Calculated properties

NbAu (Cmme, #67) by DFT (r2SCAN) → mean atomic volume 18 A^3/atom
Ni3CuSn2 (P6/mmm) by DFT-PBEsol → single-crystal elastic constant C33 276.9 GPa, single-crystal elastic constant C44 52.81 GPa, ħω_p (directional average) 4.559 eV, basal-plane Drude plasma energy ħω_p 3.175 eV, c-axis Drude plasma frequency 6.494 eV, direction-averaged resistivity scaling figure of merit (ρ0λ) 15.23 10⁻¹⁶ Ω m²
Ti2BiSb3 (Fmm2, #42) by hybrid DFT (HSE06) → DOS near EF (about ±0.4 eV) 0.290 states/eV per atom
WSiC2 (P63mc, #186) by SevenNet-l3i5 (machine-learned potential) → single-crystal elastic constant C44 39.60 GPa, Voigt-Reuss-Hill Poisson ratio ν_VRH 0.377, polycrystalline longitudinal sound velocity 6.618 km s⁻¹, transverse acoustic velocity vT in polycrystalline form 2.937 km s⁻¹, Debye characteristic temperature from elastic data 435.5 K
InGaSSe (P63mc, #186), shear strain of +2.25% between the [1-100] and [0001] directions by HSE06+D3 → average nearest-neighbour interatomic distance 2.491 angstrom, shortest bond length from Se to its first coordination sphere 2.587 angstrom, longest Se–X distance (X = first-shell neighbor) 2.588 angstrom
Hf4ZnGaN2 (P-6m2) by hybrid DFT (HSE06) → DOS near EF (about ±0.2 eV) 0.241 states/eV per atom
Ta2NbRh (P4/mmm, #123) by r2SCAN+SOC → E_f -0.3 eV per atom
SrGa4 (Fmmm, #69) by HSE12s → theoretical VBM–CBM gap 0.0 eV
LaYO3 (P-6m2, #187) by hybrid DFT (HSE06) → theoretical smallest valence-to-conduction band gap at the same k-point 3.511 eV
HfTi3S3Se5 (Pm, #6) by vdW-DF3-opt1 → mean atomic volume 21 A^3/atom
Cd2Zn3S3Se2 (Imm2, #44), +3% equibiaxial strain in (010) by DFT-PBEsol (remark: doubtful) → orientationally averaged electronic relative permittivity εr,∞ 6.971, mean long-wavelength refractive index 2.640
KLiB2O4 (I-4, #82) by SevenNet-0 (machine-learned potential) (remark: doubtful: the cell and its end members may not have kept one structure) → enthalpy of mixing ΔH_mix from the I-42d end members KBO2 and LiBO2 143.9 meV per atom
CdPb3Te4 (Pmm2) by v2-sregTM → orientationally averaged effective hole mass (harmonic average) 0.131 m₀
Ba2AuCu (R3m, #160), +2.4% uniaxial strain parallel to [1-100] by DFT-PBEsol → DOS near EF (about ±0.2 eV) 0.672 states/eV per atom, Fermi-surface average of vF 3.492 10⁵ m/s, energy difference ΔE with respect to the unstrained lattice 2.318 meV per atom, uniaxial stress σ (positive in tension) 0.855 GPa
chalcopyrite MgSiP2 (I-42d, #122), +2% uniaxial strain parallel to [100] by PET-OMat-S (machine-learned potential) → isotropic average of the lattice thermal conductivity tensor at 300 K 17.20 W/(m K), in-plane (⊥ c) lattice thermal conductivity at 300 K 17.79 W/(m K), phonon thermal conductivity along the c-axis at 300 K 16.01 W/(m K), average κL at 300 K (isotopically pure) 17.52 W/(m K)
GePbSi2C3Sn (Cm, #8) by DFT (r2SCAN) → crystal density 6.426 g/cm³, average nearest-neighbour interatomic distance 2.064 angstrom, lattice parameter along the a axis 6.905 angstrom, unit cell dimension b 7.209 angstrom, c 6.126 angstrom, conventional unit cell angle β 123.7 deg
Sc3MgAg2 (P4/mmm, #123) by DFT-PBEsol → DOS near EF (about ±0.2 eV) 1.016 states/eV per atom, G_Hill 29.23 GPa, Hill-averaged Young's modulus 76.79 GPa, single-crystal elastic constant C11 102.4 GPa, single-crystal elastic constant C12 58.61 GPa, single-crystal elastic constant C13 61.19 GPa
Ti2N (R-3m, #166) by SOGGA → basal-plane resistivity scaling figure of merit (ρ0λ) 10.11 10⁻¹⁶ Ω m², ρλ figure of merit for c-axis transport 7.324 10⁻¹⁶ Ω m²
SrAg2SiSSe3 (P1, #1) by DD-RSH-CAM+SOC → theoretical VBM–CBM gap 1.6 eV
Ga9NAs8 (P31m), +0.8% biaxial strain in the (10-10) plane by DFT (r2SCAN) → c 9.666 angstrom, crystal density 5.336 g/cm³, average nearest-neighbour interatomic distance 2.312 angstrom, shortest bond length from N to its first coordination sphere 2.057 angstrom, longest N–X distance (X = first-shell neighbor) 2.067 angstrom, strain perpendicular to the (10-10) plane -0.452 %
LaY (P4/mmm, #123) by DFT-PBEsol → crystal density 5.765 g/cm³, average nearest-neighbour interatomic distance 3.567 angstrom, average nearest-neighbor distance around La (CN = 12) 3.595 angstrom, average nearest-neighbor distance around Y (CN = 12) 3.595 angstrom
V3Se2 (I4/mmm, #139) by SCAN+rVV10 → DOS near EF (about ±0.2 eV) 0.573 states/eV per atom
Pb5Ge4Si3 (P3m1, #156) by vdW-DF-cx → theoretical VBM–CBM gap 0.0 eV
Z-phase TaCrN (P4/nmm, #129), -1.5% equibiaxial strain in (001) by hybrid DFT (HSE06) → theoretical VBM–CBM gap 0.0 eV